Relaxed structures from a DFT study of a Si vacancy near the interface of pseudomorphic Si0.5Ge0.5 on Si(001)

They can include metastable forms and reference structures, such as a clean host or a free molecule. Learned potentials proposed many of the starting structures, and made any amorphous part.

A periodic cell (Ge60Si179, charge +1, net moment 1 μB), relaxed in r2SCAN:
239
Lattice="12.174 0 0 0 12.174 0 0 0 33.1968" pbc="T T T"
Ge 7.905 0.597 0.696
Si 11.588 1.82 0.681
Si 3.043 3.024 0.74
Si 6.672 4.267 0.681
Ge 10.342 5.471 0.675
Ge 1.831 6.67 0.724
Si 5.46 7.964 0.697
Ge 9.113 9.161 0.707
Ge 0.625 10.31 0.705
Si 4.264 11.573 0.733
Ge 0.021 0.022 2.114
Si 3.65 1.209 2.12
Ge 7.248 2.454 2.115
Ge 10.994 3.63 2.108
Si 2.412 4.818 2.121
Ge 6.07 6.111 2.063
Ge 9.78 7.318 2.136
Si 1.222 8.498 2.13
Si 4.886 9.763 2.104
Si 8.474 10.963 2.129
Si 1.858 0.614 3.517
Si 5.445 1.792 3.522
Ge 9.126 3.039 3.525
Si 0.624 4.257 3.527
Ge 4.228 5.476 3.509
Ge 7.897 6.729 3.532
Si 11.63 7.88 3.523
Ge 3.05 9.147 3.513
Si 6.678 10.362 3.513
Ge 10.314 11.558 3.502
Ge 1.217 2.424 4.948
Si 0.019 6.066 4.894
Si 3.641 7.308 4.908
Si 7.281 8.565 4.902
Ge 10.981 9.707 4.905
Si 2.455 11.003 4.907
Si 6.079 12.172 4.904
Ge 9.723 1.206 4.994
Ge 4.858 3.617 4.95
Ge 8.491 4.871 4.968
Si 7.855 0.605 6.331
Ge 10.39 5.475 6.348
Ge 1.838 6.665 6.318
Ge 5.472 7.903 6.293
Ge 9.118 9.095 6.326
Ge 0.628 10.426 6.333
Si 4.261 11.596 6.269
Si 11.57 1.808 6.379
Si 3.031 3.052 6.366
Si 6.686 4.212 6.358
Ge 3.647 1.204 7.741
Si 7.266 2.401 7.719
Si 10.977 3.622 7.725
Si 2.456 4.85 7.746
Ge 1.188 8.537 7.733
Ge 4.849 9.786 7.695
Ge 8.547 10.982 7.746
Si 12.169 0.037 7.802
Ge 6.079 6.048 7.751
Si 9.722 7.282 7.753
Si 5.486 1.831 9.128
Ge 9.123 3.008 9.091
Ge 0.616 4.238 9.149
Si 4.242 5.44 9.144
Si 7.924 6.691 9.117
Si 1.817 0.62 9.167
Ge 11.523 7.908 9.187
Ge 3.022 9.186 9.158
Ge 6.689 10.359 9.162
Si 10.376 11.546 9.175
Si 4.848 3.61 10.494
Ge 8.514 4.877 10.518
Ge 3.639 7.296 10.529
Ge 6.099 0.048 10.597
Ge 9.729 1.193 10.585
Si 1.261 2.428 10.565
Si 0.024 6.071 10.554
Ge 7.301 8.476 10.567
Si 10.911 9.74 10.585
Si 2.399 11.008 10.56
Si 3.073 3.056 11.929
Ge 6.638 4.244 11.938
Si 1.84 6.615 11.935
Si 7.913 0.64 12.037
Ge 11.626 1.808 11.984
Ge 10.368 5.493 11.956
Si 5.455 7.855 11.952
Si 9.094 9.177 11.976
Ge 0.599 10.337 11.968
Ge 4.213 11.6 11.994
Si 2.74 4.937 13.301
Si 3.669 1.301 13.367
Si 7.338 2.487 13.388
Ge 11.078 3.695 13.417
Ge 5.67 5.958 13.396
Ge 9.564 7.298 13.372
Ge 1.207 8.415 13.352
Ge 4.853 9.677 13.354
Si 8.532 10.989 13.368
Si 12.173 12.142 13.398
Ge 1.878 0.542 14.747
Si 0.867 4.312 14.724
Ge 5.417 2.119 14.818
Si 9.154 3.113 14.769
Si 7.671 6.627 14.758
Ge 11.484 7.891 14.795
Ge 3.131 8.777 14.835
Ge 6.675 10.451 14.773
Si 10.351 11.557 14.756
Ge 9.729 1.24 16.142
Si 6.033 0.151 16.174
Ge 1.276 2.446 16.174
Si 4.728 4.13 16.232
Si 8.477 4.899 16.151
Ge 0.055 6.035 16.18
Si 3.821 6.801 16.248
Ge 7.259 8.519 16.177
Si 10.935 9.763 16.169
Ge 2.494 10.798 16.176
Si 7.88 0.63 17.542
Si 11.574 1.844 17.544
Si 10.324 5.46 17.525
Si 9.137 9.132 17.542
Si 0.593 10.323 17.544
Si 3.087 3.103 17.587
Si 6.675 4.316 17.562
Si 1.886 6.652 17.594
Si 5.453 7.86 17.593
Si 4.288 11.572 17.555
Si 0.007 0.004 18.889
Si 3.668 1.23 18.907
Si 7.277 2.454 18.901
Si 10.934 3.652 18.91
Si 9.758 7.301 18.895
Si 1.238 8.513 18.906
Si 4.865 9.733 18.911
Si 8.505 10.963 18.89
Si 2.407 4.852 18.995
Si 6.132 6.102 18.985
Si 10.345 11.571 20.247
Si 1.826 0.623 20.258
Si 5.48 1.827 20.284
Si 9.111 3.047 20.269
Si 0.568 4.253 20.31
Si 4.271 5.478 20.304
Si 7.96 6.709 20.31
Si 11.582 7.901 20.264
Si 3.043 9.145 20.279
Si 6.701 10.335 20.269
Si 9.731 1.214 21.623
Si 1.202 2.426 21.645
Si 3.655 7.316 21.643
Si 10.959 9.743 21.613
Si 2.432 10.973 21.631
Si 6.089 12.167 21.631
Si 4.871 3.649 21.654
Si 8.534 4.868 21.653
Si 12.163 6.091 21.656
Si 7.321 8.532 21.651
Si 7.914 0.603 22.994
Si 11.552 1.819 23
Si 3.035 3.043 23
Si 6.701 4.261 23.006
Si 10.349 5.479 23.021
Si 1.827 6.701 23.001
Si 5.485 7.918 23
Si 9.146 9.14 23.002
Si 0.604 10.356 22.987
Si 4.261 11.57 22.994
Si 3.65 1.219 24.358
Si 7.309 2.431 24.359
Si 10.958 3.648 24.368
Si 2.432 4.872 24.36
Si 6.087 6.09 24.362
Si 9.737 7.311 24.368
Si 1.212 8.531 24.354
Si 4.869 9.744 24.357
Si 8.526 10.96 24.363
Si 12.165 12.172 24.361
Si 1.823 0.611 25.716
Si 5.479 1.826 25.716
Si 9.132 3.04 25.725
Si 0.61 4.263 25.724
Si 4.26 5.478 25.719
Si 7.912 6.699 25.726
Si 11.565 7.919 25.724
Si 3.041 9.135 25.713
Si 6.696 10.349 25.718
Si 10.346 11.567 25.73
Si 6.085 0.001 27.078
Si 9.739 1.219 27.091
Si 1.219 2.439 27.081
Si 4.871 3.652 27.079
Si 8.52 4.868 27.083
Si 12.172 6.092 27.084
Si 3.645 7.306 27.074
Si 7.299 8.524 27.083
Si 10.952 9.742 27.089
Si 2.432 10.961 27.075
Si 7.907 0.609 28.443
Si 11.57 1.829 28.445
Si 3.047 3.046 28.44
Si 6.695 4.257 28.444
Si 10.346 5.478 28.444
Si 1.825 6.701 28.443
Si 5.471 7.909 28.435
Si 9.123 9.133 28.447
Si 0.611 10.354 28.439
Si 4.258 11.567 28.436
Si 0.011 0.006 29.804
Si 3.65 1.219 29.8
Si 7.297 2.43 29.809
Si 10.959 3.654 29.806
Si 2.439 4.875 29.801
Si 6.077 6.084 29.799
Si 9.727 7.303 29.803
Si 1.216 8.532 29.801
Si 4.864 9.736 29.79
Si 8.515 10.962 29.807
Si 11.559 7.918 31.15
Si 1.837 0.607 31.174
Si 5.465 1.829 31.171
Si 9.13 3.038 31.16
Si 0.621 4.256 31.16
Si 4.259 5.48 31.174
Si 7.896 6.696 31.162
Si 3.047 9.133 31.161
Si 6.681 10.349 31.156
Si 10.354 11.573 31.153
Si 9.764 1.223 32.523
Si 1.236 2.437 32.537
Si 4.844 3.649 32.543
Si 8.483 4.856 32.509
Si 0.004 6.091 32.492
Si 3.665 7.318 32.526
Si 7.273 8.523 32.517
Si 10.952 9.747 32.502
Si 2.47 10.959 32.533
Si 6.052 12.166 32.519

A periodic cell (Ge60Si179, charge +2), relaxed in r2SCAN:
239
Lattice="12.174 0 0 0 12.174 0 0 0 33.1968" pbc="T T T"
Ge 7.906 0.596 0.693
Si 11.588 1.819 0.677
Si 3.044 3.023 0.738
Si 6.673 4.266 0.679
Ge 10.343 5.469 0.672
Ge 1.832 6.67 0.722
Si 5.46 7.963 0.695
Ge 9.113 9.16 0.704
Ge 0.624 10.31 0.702
Si 4.263 11.572 0.731
Ge 0.021 0.024 2.113
Si 3.649 1.208 2.119
Ge 7.247 2.454 2.115
Ge 10.994 3.63 2.108
Si 2.412 4.82 2.12
Ge 6.069 6.111 2.061
Ge 9.78 7.318 2.135
Si 1.221 8.499 2.128
Si 4.885 9.763 2.103
Si 8.472 10.963 2.129
Si 1.858 0.612 3.515
Si 5.445 1.791 3.521
Ge 9.128 3.037 3.523
Si 0.627 4.256 3.527
Ge 4.23 5.475 3.509
Ge 7.899 6.726 3.53
Si 11.632 7.878 3.521
Ge 3.051 9.146 3.512
Si 6.678 10.36 3.513
Ge 10.314 11.558 3.5
Ge 1.218 2.424 4.949
Si 0.021 6.067 4.895
Si 3.641 7.308 4.908
Si 7.28 8.564 4.904
Ge 10.981 9.707 4.905
Si 2.454 11.002 4.908
Si 6.079 12.172 4.906
Ge 9.723 1.206 4.998
Ge 4.859 3.618 4.951
Ge 8.492 4.87 4.97
Si 7.855 0.604 6.334
Ge 10.394 5.472 6.349
Ge 1.84 6.664 6.32
Ge 5.473 7.901 6.295
Ge 9.12 9.092 6.327
Ge 0.629 10.423 6.335
Si 4.261 11.594 6.271
Si 11.573 1.806 6.38
Si 3.033 3.05 6.366
Si 6.688 4.21 6.359
Ge 3.648 1.204 7.745
Si 7.268 2.402 7.724
Si 10.979 3.622 7.73
Si 2.459 4.85 7.748
Ge 1.189 8.535 7.736
Ge 4.848 9.785 7.699
Si 12.17 0.035 7.805
Ge 6.081 6.049 7.753
Si 9.724 7.281 7.756
Ge 8.546 10.98 7.75
Si 5.488 1.828 9.132
Ge 9.126 3.007 9.095
Si 4.245 5.439 9.147
Si 7.926 6.69 9.122
Si 1.819 0.618 9.17
Ge 0.621 4.236 9.152
Ge 11.527 7.906 9.191
Ge 3.024 9.183 9.164
Ge 6.688 10.356 9.165
Si 10.378 11.543 9.177
Si 4.85 3.611 10.499
Ge 8.516 4.878 10.524
Ge 3.641 7.292 10.535
Ge 6.099 0.047 10.6
Ge 9.73 1.191 10.586
Si 1.262 2.426 10.569
Si 0.026 6.069 10.56
Ge 7.304 8.475 10.572
Si 10.911 9.738 10.588
Si 2.397 11.006 10.564
Si 3.076 3.053 11.935
Ge 6.64 4.239 11.944
Si 1.844 6.614 11.944
Si 7.916 0.637 12.037
Ge 11.628 1.804 11.987
Ge 10.372 5.491 11.961
Si 5.455 7.856 11.958
Si 9.097 9.175 11.98
Ge 0.6 10.336 11.971
Ge 4.214 11.599 11.995
Si 2.724 4.928 13.309
Si 3.669 1.297 13.371
Si 7.34 2.483 13.389
Ge 11.074 3.69 13.419
Ge 5.691 5.963 13.405
Ge 9.573 7.299 13.374
Ge 1.207 8.417 13.355
Ge 4.854 9.68 13.357
Si 8.533 10.989 13.37
Si 12.171 12.14 13.401
Ge 1.878 0.541 14.749
Si 0.86 4.307 14.727
Ge 5.421 2.113 14.817
Si 9.154 3.11 14.772
Si 7.685 6.63 14.761
Ge 11.488 7.892 14.799
Ge 3.132 8.783 14.836
Ge 6.679 10.451 14.775
Si 10.352 11.556 14.758
Ge 9.729 1.239 16.143
Si 6.033 0.15 16.175
Ge 1.273 2.443 16.175
Si 4.731 4.131 16.222
Si 8.481 4.899 16.151
Ge 0.054 6.034 16.18
Si 3.824 6.805 16.24
Ge 7.263 8.521 16.178
Si 10.936 9.765 16.17
Ge 2.492 10.799 16.177
Si 7.881 0.63 17.542
Si 11.574 1.843 17.546
Si 10.326 5.46 17.527
Si 9.14 9.133 17.544
Si 0.594 10.324 17.545
Si 3.088 3.106 17.581
Si 6.676 4.318 17.558
Si 1.889 6.652 17.589
Si 5.455 7.862 17.59
Si 4.29 11.573 17.554
Si 0.006 0.004 18.889
Si 3.668 1.233 18.903
Si 7.275 2.455 18.897
Si 10.933 3.652 18.91
Si 9.758 7.302 18.895
Si 1.239 8.514 18.903
Si 4.864 9.734 18.91
Si 8.505 10.963 18.89
Si 2.408 4.854 18.991
Si 6.13 6.103 18.982
Si 10.345 11.571 20.247
Si 1.827 0.625 20.256
Si 5.48 1.829 20.282
Si 9.11 3.048 20.268
Si 0.569 4.254 20.308
Si 4.271 5.48 20.302
Si 7.96 6.71 20.308
Si 11.584 7.901 20.263
Si 3.044 9.145 20.277
Si 6.701 10.336 20.268
Si 9.728 1.215 21.622
Si 1.201 2.427 21.643
Si 3.653 7.317 21.642
Si 7.318 8.532 21.649
Si 10.958 9.744 21.611
Si 2.432 10.975 21.629
Si 6.086 12.168 21.628
Si 4.869 3.651 21.653
Si 8.531 4.869 21.651
Si 12.163 6.092 21.654
Si 7.913 0.604 22.993
Si 11.551 1.821 22.998
Si 3.035 3.044 22.999
Si 6.7 4.263 23.005
Si 10.348 5.48 23.018
Si 1.827 6.702 23
Si 5.484 7.919 22.999
Si 9.146 9.14 23
Si 0.604 10.358 22.985
Si 4.261 11.57 22.992
Si 12.162 -0.001 24.359
Si 3.647 1.221 24.357
Si 7.305 2.433 24.357
Si 10.955 3.65 24.366
Si 2.43 4.874 24.359
Si 6.085 6.091 24.361
Si 9.735 7.312 24.366
Si 1.21 8.533 24.353
Si 4.867 9.746 24.356
Si 8.523 10.961 24.361
Si 1.821 0.612 25.715
Si 5.477 1.827 25.715
Si 9.13 3.041 25.724
Si 0.609 4.265 25.723
Si 4.259 5.479 25.718
Si 7.911 6.7 25.724
Si 11.564 7.92 25.722
Si 3.04 9.136 25.713
Si 6.694 10.35 25.717
Si 10.344 11.568 25.728
Si 6.082 0.003 27.077
Si 9.736 1.221 27.089
Si 1.216 2.44 27.08
Si 4.868 3.653 27.078
Si 8.517 4.87 27.081
Si 12.169 6.094 27.082
Si 3.643 7.308 27.073
Si 7.296 8.525 27.082
Si 10.949 9.743 27.088
Si 2.429 10.962 27.074
Si 7.906 0.61 28.442
Si 11.569 1.829 28.443
Si 3.045 3.047 28.439
Si 6.694 4.258 28.442
Si 10.345 5.479 28.442
Si 1.824 6.702 28.441
Si 5.47 7.91 28.434
Si 9.121 9.133 28.445
Si 0.609 10.354 28.438
Si 4.256 11.568 28.435
Si 0.008 0.007 29.803
Si 3.647 1.221 29.798
Si 7.294 2.432 29.808
Si 10.957 3.655 29.804
Si 2.437 4.877 29.799
Si 6.074 6.085 29.797
Si 9.725 7.305 29.801
Si 1.214 8.533 29.799
Si 4.861 9.738 29.788
Si 8.512 10.963 29.805
Si 11.558 7.917 31.148
Si 1.836 0.607 31.172
Si 5.464 1.829 31.169
Si 9.13 3.038 31.158
Si 0.62 4.255 31.158
Si 4.258 5.479 31.171
Si 7.896 6.696 31.159
Si 3.046 9.133 31.159
Si 6.68 10.349 31.154
Si 10.352 11.573 31.151
Si 9.762 1.224 32.522
Si 1.235 2.438 32.535
Si 4.843 3.65 32.541
Si 8.481 4.857 32.508
Si 0.003 6.092 32.49
Si 3.663 7.319 32.524
Si 7.271 8.524 32.515
Si 10.95 9.748 32.5
Si 2.469 10.959 32.531
Si 6.05 12.167 32.517

A periodic cell (Ge60Si179, charge -1, net moment 1 μB), relaxed in r2SCAN:
239
Lattice="12.174 0 0 0 12.174 0 0 0 33.1968" pbc="T T T"
Ge 7.906 0.6 0.701
Si 11.588 1.823 0.685
Si 3.043 3.027 0.742
Si 6.671 4.27 0.684
Ge 10.342 5.475 0.678
Ge 1.831 6.674 0.728
Si 5.461 7.968 0.7
Ge 9.113 9.165 0.712
Ge 0.624 10.315 0.71
Si 4.264 11.576 0.735
Ge 0.022 0.025 2.12
Si 3.651 1.211 2.122
Ge 7.248 2.457 2.119
Ge 10.994 3.632 2.111
Si 2.413 4.82 2.124
Ge 6.07 6.113 2.066
Ge 9.78 7.319 2.14
Si 1.224 8.501 2.134
Si 4.887 9.766 2.106
Si 8.476 10.965 2.134
Si 1.86 0.617 3.522
Si 5.444 1.796 3.528
Ge 9.124 3.045 3.531
Si 0.624 4.261 3.53
Ge 4.226 5.479 3.514
Ge 7.894 6.734 3.538
Si 11.63 7.883 3.526
Ge 3.051 9.153 3.519
Si 6.677 10.367 3.517
Ge 10.314 11.56 3.513
Si 6.079 0.001 4.909
Si 0.022 6.07 4.896
Si 3.643 7.311 4.914
Si 7.279 8.569 4.905
Ge 10.986 9.706 4.91
Si 2.459 11.008 4.914
Ge 9.721 1.212 4.996
Ge 1.22 2.429 4.951
Ge 4.859 3.621 4.954
Ge 8.491 4.875 4.972
Si 7.851 0.615 6.337
Ge 10.39 5.481 6.35
Ge 1.838 6.669 6.323
Ge 5.471 7.908 6.301
Ge 9.115 9.101 6.327
Ge 0.634 10.423 6.34
Si 4.262 11.6 6.282
Si 11.57 1.814 6.38
Si 3.031 3.057 6.373
Si 6.683 4.219 6.364
Si 7.261 2.409 7.726
Si 10.979 3.625 7.724
Ge 1.199 8.537 7.747
Ge 4.851 9.787 7.708
Ge 8.549 10.991 7.742
Si 12.17 0.038 7.796
Ge 3.651 1.213 7.75
Si 2.457 4.854 7.752
Ge 6.08 6.053 7.76
Si 9.719 7.289 7.751
Ge 9.123 3.02 9.09
Si 7.929 6.699 9.118
Si 1.812 0.619 9.165
Si 5.48 1.856 9.15
Ge 0.613 4.241 9.15
Si 4.24 5.446 9.155
Ge 11.518 7.911 9.181
Ge 3.035 9.167 9.184
Ge 6.697 10.366 9.165
Si 10.376 11.554 9.171
Si 4.841 3.634 10.529
Ge 8.504 4.88 10.52
Ge 6.099 0.057 10.594
Ge 9.725 1.197 10.579
Si 1.259 2.423 10.561
Si 0.028 6.079 10.552
Ge 3.662 7.279 10.574
Ge 7.306 8.485 10.568
Si 10.919 9.749 10.579
Si 2.407 11.01 10.556
Si 3.037 3.077 11.94
Ge 10.367 5.498 11.944
Si 1.832 6.588 11.944
Si 7.907 0.655 12.037
Ge 11.613 1.814 11.98
Ge 6.635 4.305 11.962
Si 5.508 7.819 11.98
Si 9.109 9.185 11.968
Ge 0.607 10.34 11.964
Ge 4.215 11.602 11.995
Ge 1.24 8.417 13.341
Ge 4.881 9.671 13.338
Si 3.651 1.308 13.357
Si 7.305 2.503 13.376
Ge 11.012 3.683 13.418
Si 2.647 4.91 13.357
Ge 9.624 7.322 13.373
Si 8.537 10.998 13.36
Si 12.171 12.145 13.39
Ge 5.702 5.978 13.511
Ge 1.871 0.541 14.744
Si 0.778 4.286 14.699
Si 7.744 6.659 14.722
Ge 5.389 2.141 14.803
Si 9.106 3.112 14.766
Ge 11.527 7.908 14.786
Ge 3.161 8.762 14.815
Ge 6.682 10.462 14.769
Si 10.352 11.563 14.75
Ge 9.721 1.246 16.136
Si 8.481 4.921 16.143
Si 6.028 0.169 16.16
Ge 1.26 2.449 16.167
Si 4.71 4.173 16.206
Ge 0.051 6.031 16.173
Si 3.833 6.768 16.223
Ge 7.28 8.522 16.165
Si 10.946 9.769 16.164
Ge 2.502 10.787 16.159
Si 7.872 0.638 17.535
Si 11.568 1.843 17.542
Si 6.665 4.334 17.539
Si 10.324 5.464 17.521
Si 9.142 9.143 17.538
Si 0.6 10.328 17.538
Si 4.288 11.575 17.541
Si 3.083 3.116 17.567
Si 1.893 6.647 17.575
Si 5.457 7.853 17.567
Si 0.007 0.005 18.885
Si 3.663 1.239 18.888
Si 7.274 2.471 18.883
Si 10.934 3.656 18.907
Si 9.758 7.307 18.891
Si 1.24 8.507 18.891
Si 4.87 9.729 18.889
Si 8.506 10.971 18.885
Si 2.404 4.854 18.988
Si 6.134 6.109 18.977
Si 1.827 0.628 20.25
Si 10.343 11.575 20.244
Si 5.477 1.834 20.267
Si 9.107 3.053 20.26
Si 0.568 4.256 20.306
Si 4.27 5.483 20.293
Si 7.958 6.715 20.305
Si 11.583 7.904 20.256
Si 3.045 9.146 20.263
Si 6.698 10.337 20.258
Si 9.729 1.221 21.617
Si 1.203 2.428 21.641
Si 4.87 3.653 21.645
Si 8.534 4.872 21.647
Si 3.655 7.319 21.634
Si 7.32 8.537 21.646
Si 10.959 9.745 21.607
Si 2.434 10.974 21.618
Si 6.087 12.172 21.616
Si 12.164 6.094 21.651
Si 7.911 0.606 22.985
Si 11.551 1.823 22.995
Si 3.036 3.046 22.994
Si 6.7 4.264 22.999
Si 10.348 5.482 23.015
Si 1.827 6.705 22.994
Si 5.484 7.922 22.994
Si 9.145 9.144 22.997
Si 0.605 10.359 22.978
Si 4.261 11.573 22.983
Si 1.212 8.534 24.348
Si 4.869 9.748 24.349
Si 12.165 0 24.355
Si 3.651 1.221 24.351
Si 7.308 2.434 24.353
Si 10.959 3.652 24.364
Si 2.433 4.875 24.354
Si 6.087 6.093 24.357
Si 9.737 7.313 24.363
Si 8.525 10.964 24.358
Si 1.823 0.615 25.711
Si 5.479 1.829 25.711
Si 9.131 3.043 25.72
Si 0.611 4.267 25.72
Si 4.26 5.481 25.715
Si 7.911 6.701 25.721
Si 11.565 7.922 25.719
Si 3.041 9.139 25.708
Si 6.695 10.352 25.713
Si 10.345 11.57 25.724
Si 6.086 0.003 27.074
Si 9.74 1.222 27.087
Si 1.22 2.441 27.078
Si 4.872 3.654 27.075
Si 8.521 4.87 27.08
Si -0.001 6.095 27.081
Si 3.646 7.309 27.07
Si 7.299 8.526 27.079
Si 10.952 9.744 27.085
Si 2.433 10.964 27.071
Si 7.907 0.611 28.44
Si 11.571 1.832 28.442
Si 3.047 3.049 28.439
Si 6.695 4.259 28.442
Si 10.346 5.481 28.441
Si 1.826 6.705 28.441
Si 5.471 7.912 28.433
Si 9.123 9.135 28.444
Si 0.611 10.357 28.436
Si 4.258 11.57 28.434
Si 0.011 0.008 29.803
Si 3.651 1.221 29.799
Si 7.298 2.432 29.808
Si 10.96 3.656 29.805
Si 2.44 4.878 29.8
Si 6.078 6.086 29.798
Si 9.728 7.305 29.802
Si 1.217 8.535 29.8
Si 4.865 9.738 29.789
Si 8.517 10.964 29.806
Si 1.837 0.61 31.174
Si 5.465 1.831 31.171
Si 9.13 3.04 31.161
Si 0.62 4.259 31.161
Si 4.259 5.483 31.174
Si 7.896 6.698 31.163
Si 11.559 7.921 31.15
Si 3.047 9.137 31.162
Si 6.681 10.351 31.156
Si 10.354 11.576 31.154
Si 9.765 1.224 32.525
Si 1.236 2.439 32.538
Si 4.846 3.651 32.544
Si 8.484 4.857 32.511
Si 0.005 6.094 32.494
Si 3.666 7.321 32.528
Si 7.275 8.525 32.519
Si 10.953 9.749 32.504
Si 2.47 10.961 32.535
Si 6.055 12.167 32.52
